DFT results

## bare Au(111), ordered monolayer of C6H6O (R-OH → RO* + ½ H2, R = phenyl), 3.92 molecules per nm², 2 per cell
BEEF-vdW on rev-vdW-DF2 geometries results
remark: this kind of calculation missed its lab check; such changes were mostly too negative; without the herringbone reconstruction
ΔWF upon coating: -0.40 eV

## surface Co(CO)3(NO) splitting into Co(CO)2(NO) and CO, all adsorbed, on Co/Si-terminated CoSi(100) precovered with 3.4 CO per nm², supercell area of 1.17 nm²
harmonic transition-state theory on r2SCAN+rVV10//rev-vdW-DF2 results
remark: the same calculation in rev-vdW-DF2 missed its lab check on clean surfaces' barriers; no saddle, as the path falls straight to the products; the slab's lower magnetic state isn't used; may be too fast, as any rise to the separated fragments isn't counted; further bonds break past the saddle
log10 of the reactive sticking probability at 300 °C, assuming no blocking by the layer: 0.0